crystal, space group, method, calculated band gap [eV], experimental value
tetragonal barium nickel carbide BaNiC2, "P4_1, #76", HSE06 hybrid DFT, 1.6, -
cubic platinum(IV) sulfide (PtS2), "Fd-3m, #227", HSE06 hybrid DFT, 2.1, PtS2 (P-3m1): band gap 0.95 eV
monoclinic thallium calcium oxide Tl4CaO3, "Cc, #9", r2SCAN meta-GGA, 1.6, -
orthorhombic HgCd2SeS2, "Imm2, #44", HSE06 hybrid DFT, 1.2, -
orthorhombic Li2Ti3Pt2AuAl3, "Imm2, #44", B3LYP, 1.8, -
orthorhombic SiPS, "Pnma, #62", HSE06 hybrid DFT, 1.5, -
tetragonal molybdenum monoxide (MoO), "P4_2/mmc, #131", r²SCAN+U, 0.7, -
trigonal Y3C2Cl, "P-3m1, #164", HSE06 hybrid DFT, 0.9, -
orthorhombic indium gallium sulfide InGa2S3, "Pnnm, #58", r²SCAN+rVV10, 1.9, -
hexagonal MoB2S4, "P-6m2, #187", HSE06 hybrid DFT, 2.0, -
tetragonal HgGaAlSiAs4, "P-42_1m, #113", HSE06 hybrid DFT, 1.4, -
monoclinic indium gallium tin telluride In2Ga2SnTe4, "C2, #5", HSE06 hybrid DFT, 1.4, -